Fe3Co (space group Cmmm, no. 65), +0.8% axial strain in the [100] direction by MACE-MPA-0 (machine-learned potential) => energy relative to the unstrained cell 0.385 meV/atom, uniaxial stress, positive in tension 1.302 GPa
InSb3Se2Te4 (space group Cm, no. 8) by PET-MAD-S 1.6 (machine-learned potential) => energy of formation -0.3 eV per atom